Computed values

Formula & Symmetry & Case & Method & Remark & Result \\
\hline
Nb4Au & C2/m & (100) surface, 20.2 Å film & hybrid DFT (HSE06) & - & computed band gap 0.00 eV \\
tetragonal ZnLaSi & I4$_1$md, No. 109 & - & r²SCAN+D3(BJ) & - & density of states within about 0.4 eV of the Fermi level 0.588 states/eV per atom \\
rutile-type RuO$_2$ & - & Se-on-O substitution, substituted fraction x = 1/16 & DFT (PBEsol) & - & density of states within about 0.4 eV of the Fermi level 0.634 states/eV per atom \\
rhombohedral AgK$_2$Fr$_3$P$_2$ & R$\bar{3}$m, No. 166 & - & DFT (PBEsol) & - & computed band gap 0.73 eV \\
tetragonal MoCu$_2$Se$_4$ & I$\bar{4}$2m, No. 121 & atomically thin sheet, 4L & hybrid DFT (HSE06) & - & electron affinity 4.21 eV \\
tetragonal Ti$_3$CrC$_2$N$_2$ & P4mm, No. 99 & P-on-C substitution (next to 1 Cr and 5 Ti), substituted fraction x = 1/8 & MACE-MPA-0 (machine-learned potential) & - & substitution energy 1.37 eV \\
BeP2 & C2/c & Sc substituting for Be (site 2 of 2), 1 in 8 & vdW-DF3-opt1 & doubtful: it includes the strain energy of another functional's geometry & substitution energy 1.05 eV \\
tetragonal NiPt$_3$Fe$_2$(101) surface & P4/mmm, No. 123 & 10.4 Å thick film & hybrid DFT (HSE06) & - & density of states within about 0.2 eV of the Fermi level 0.422 states/eV per atom; spin polarisation near the Fermi level -38.04 %; largest spin moment on one atom 3.594 μB \\
tetragonal AlAgGeO$_4$ & I$\bar{4}$, No. 82 & Zn-on-Al substitution, substituted fraction x = 1/5 & DFT (r2SCAN) & - & lattice constant a 5.061 Å; lattice constant c 7.813 Å; mean distance from the doped site to its 4 nearest neighbours 1.934 Å; change in volume per atom -0.071 % \\
Y4RuIr & C2/c & Au substituting for Ir, 1 in 4 & hybrid DFT (HSE06) & - & substitution energy 0.52 eV \\
L10 PtV & - & - & PBEsol+DMFT & - & largest lasting moment of a d shell in the paramagnet 0.295 μB; largest instantaneous moment of a d shell 1.927 μB; mass enhancement of the quasiparticles 1.364 \\
SnSSe & C2/c & sheet, 2 layers & rVV10 & - & hole mass (harmonic mean over directions) 1.448 m_e \\